| Crystal | Symmetry | System | Theory | Remark | Result |
|---|---|---|---|---|---|
| trigonal ScCsTe2O8 | P-3m1, trigonal | with the lattice vectors of ScCsSe2O8 | GAM | doubtful | reciprocal of the direction-averaged inverse hole effective mass 2.977 m_e |
| hexagonal SrNiPdSi | P-6m2, hexagonal | - | PET-OMat-S (machine-learned potential) | - | incompressibility 68 GPa |